First-principles data

crystal  system  functional  remark  quadrupole coupling C_Q of ¹⁷O [MHz]
amorphous multicomponent oxide with In, Ga and Zn cations in a mole ratio of 2:3:1  O atom (bonded to 1 In and 3 Ga at 1.90 to 2.56 Å), no defects, quench #5  HSE06 on r2SCAN geometries  such values missed their lab check; a learned potential made the glass; the sign means little, as η is near 1  2.06
non-crystalline In₂O₃  O atom (bonded to 4 In; 3.10 Å from the defect) at an O vacancy holding two H (charge +2; as one H on metal and a hydroxyl; the missing O was bonded to 4 In; nearest metals In at 2.1 Å, In at 2.1 Å, In at 2.4 Å, In at 2.6 Å and In at 3.5 Å)  HSE06 on r2SCAN geometries  such values missed their lab check; a learned potential made the glass; the sign means little, as η is near 1  -1.31
amorphous oxide of In and Zn in the atomic ratio 2:1  O atom (bonded to 4 In and 1 Zn; to 3 In and 1 Zn without the defect; 3.74 Å from the defect) at an O vacancy (charge +2; the missing O was bonded to 3 In; nearest metals In at 2.4 Å, In at 2.5 Å, Zn at 2.8 Å, In at 3.2 Å and In at 3.4 Å)  HSE06 on r2SCAN geometries  such values missed their lab check; a learned potential made the glass; the sign means little, as η is near 1  -1.63
amorphous multicomponent oxide with In, Ga and Zn cations in a mole ratio of 5:1:6  O atom (bonded to 2 In and 1 Zn; 1.87 Å from the defect) at interstitial H (charge -1; as a hydroxyl; nearest metals Zn at 2.3 Å, Zn at 2.6 Å, In at 2.7 Å, In at 2.9 Å and In at 2.9 Å)  LAK on r2SCAN geometries  such values missed their lab check; a learned potential made the glass; it may ionize in a larger cell; metals trap two of the electrons, and in HSE06 such forms are almost never as stable as charge +1; includes a lasting rearrangement of the glass  3.79